DFT results

According to HSE12s, Cd2 Fe3 Si1 (space group R-3m) (under biaxial strain of +2.4% in the (0001) plane) has a net magnetic moment of 1.48 μB per atom. According to MS1, manganese gallium nitride (space group P4/mmm) (remark: not the ground state) has a net magnetic moment of 0.00 μB per atom. According to PET-OMAD-S (machine-learned potential), C1 Zr5 (space group R-3m) has a bulk modulus of 90 GPa. At the DFT-PBEsol level, ordered Ba0.5Ca0.5HN (space group I4_1md) shows a highest zone-centre vibration of the computed cell of 3257 cm⁻¹. At the WC level, In3AlN3As (space group P3m1) shows a density of states within about 0.2 eV of the Fermi level of 0.074 states/eV per atom. At the hybrid DFT (HSE06) level, orthorhombic platinum silicide (uniaxial strain ∥ [001]: -2%) shows a density of states within about 0.2 eV of the Fermi level of 0.176 states/eV per atom, an energy relative to the unstrained cell of 3.404 meV/atom and a uniaxial stress, positive in tension of -3.920 GPa. According to PET-MAD-S 1.6 (machine-learned potential), HgZn3SeTe3 (space group R3m) has a volume of 28.7 Å³ per atom. According to DFT-PBEsol, Ge1 La1 Zn1 (space group P6/mmm) has a formation energy of -0.54 eV per atom. At the DFT (LDA) level, ordered Ge0.5Sn0.5S1.5Se0.5 (space group Pm) shows a formation energy of -0.41 eV per atom. According to DFT (r2SCAN), In2 S2 Te2 Y1 (space group Cm) has a density of states within about 0.2 eV of the Fermi level of 0.296 states/eV per atom. At the hybrid DFT (HSE06) level, C2 Ti3 Zn1 (space group P6_3/mmc) shows a theoretical band gap of 0.00 eV. At the DFT-PBEsol level, Ir1 Li1 Te2 (space group R-3m) shows a bulk modulus of 46 GPa.